Computed values

cubic MgO (Fm-3m, #225), B$_{\mathrm{Mg}}$-Ti$_{\mathrm{Mg}}$ pair, charge 0, spin 3/2, about C1 symmetry, nucleus: B with 3 O at 1.51 to 1.54 Å and 3 Mg at 2.51 to 2.54 Å, part of the defect, 3.03 Å from the atom with the most spin / PBEsol on HSE06 geometries (remark: a state with opposed spins is lower; the ground state is unsure) / isotropic ¹¹B hyperfine coupling a 188 MHz / axial ¹¹B hyperfine coupling b (A∥ = a + 2b) 9.92 MHz / quadrupole coupling eQVzz/h of ¹¹B -0.80 MHz / net spin on the atom (in its Voronoi cell) 0.558 electrons
the aqueous equilibrium [Sb(OH)6]⁻ + H3PO4 ⇌ [Sb(H2PO4)(OH)5]⁻ + H2O, ligand, in any protonation state: phosphate / LC-ωPBE-D3(BJ)/SMD//B3LYP-D4 with no outer waters (remark: not checked against measurements, and ωB97M-V/SMD's mean absolute error on binding constants is 9.3 log units) / log10 of the equilibrium constant at 25 °C 8.5
baddeleyite-type HfO$_{2}$, N$_{\mathrm{O}}$-Sn$_{\mathrm{Hf}}$ pair, charge +2, spin 1/2, on the O site with 3 Hf at a mean 2.08 Å, about C1 symmetry, nucleus: Hf with 7 O at 2.03 to 2.25 Å, 3.08 Å from the atom with the most spin / PBEsol on HSE06 geometries / net spin on the atom (in its Voronoi cell) 0.012 electrons
gaseous Hf(GeH2F)F3 / ωB97X-D3(BJ) / dipole moment 2.88 D
tetragonal ordered Mg$_{0.5}$Zn$_{0.5}$Se (P-4m2, #115), Ga$_{\mathrm{Mg}}$ defect, chemically ordered alloy / HSE06 (remark: this charge state isn't settled) / distance from the Ga atom to its nearest neighbour, Se (charge -1) 2.58 Å / displacement of the Ga atom from the lattice site (charge -1) 1.58 Å
GaN(10-10) with OH singly capping each uppermost Ga and H singly capping each uppermost N, at an adsorbed HCl loading of 6.1 per nm², periodic surface cell, 0.99 nm² in area / r²SCAN+rVV10 (remark: a rebuilt layer, which a real surface needn't reach; from a provisional projection) / mean H-N ICOHP (added H bonded to 1 N) -9.22 eV / mean H-N bond order ICOBI (added H bonded to 1 N) 0.82
amorphous In-Ga-Zn oxide (In:Ga:Zn = 2:1:3), In atom (bonded to 5 O; 3.08 Å from the defect) (the higher in coupling of 2 such) at an O vacancy with one H 3.6 Å away (charge -1; as H on metal; the missing O was bonded to 1 In, 2 Ga and 1 Zn; the metals nearest to the vacant site are Ga at 1.3 Å, In at 1.7 Å, Zn at 2.7 Å, Ga at 3.1 Å and Zn at 3.3 Å) / r2SCAN (remark: such values missed their lab check, which had only other elements; a learned potential made the glass; metals trap two of the electrons, and in HSE06 such forms are almost never as stable as charge +1) / quadrupole coupling C_Q of ¹¹⁵In 186 MHz / field-gradient asymmetry η 0.84
aqueous Si-O scission with HF as the etching species (SiF$_{3}$-OSi(OH)F$_{2}$ cluster for SiO$_{2}$), associative pathway, 3 additional explicit waters, etchant concentration 1 mol/L / ωB97M-V/C-PCM//B3LYP-D4 (remark: this method missed its lab check) / Gibbs energy of the product complex relative to the separated reactants (25 °C) 11.2 kJ/mol